Calculated properties

1. lithium hexafluoroniobate (LiNbF$_6$) [No. 148]: DFT (PBEsol) calculated maximum gap around the Fermi energy 5.425 eV, calculated energy gap between occupied and unoccupied states 5.425 eV
2. ScLa2FeO6 [R-3]: AM05+U (remark: not the ground state) net magnetization 0.50 μ_B/atom